r²SCAN gives Ra₃Si₆O₁₂N₂ (P3̄) an n-type DOS effective mass of 0.42 m₀, an effective density of states at the conduction band edge at 300 K of 6.7e+18 cm^-3, an E_CB2 − E_CB1 of 1.79 eV, a mh of 2.8 m₀, a m*_DOS,h of 3.8 m₀ and a VB effective density of states at 300 K of 1.8e+20 cm^-3.
r²SCAN predicts that Y₄Pd₃Au (Pmm2) (remark: metallic, and in good metals electrons carry most of the heat) has a K/μ of 3.21, a vl of 3.98 km/s, a transverse acoustic velocity of 1.87 km/s, an average speed of sound of 2.10 km/s, a Debye temperature of 221 K and a minimum lattice contribution to the thermal conductivity of 0.54 W m-1 K-1.
r²SCAN gives YV6Sn4 (R-3m) (remark: With all its spins parallel, the crystal lies 53 meV per spin above this order in r2SCAN, which is far more than in the model. So its spins don't follow the model, and none of these values can be relied on) a Weiss temperature of 3610 K.
r²SCAN predicts that Mn3Pd2Au3 (P-62m) has an average Bader volume per Mn atom of 11.1 Å3, an average Bader volume per Pd atom of 17.4 Å3 and an average Bader volume per Au atom of 20.3 Å3.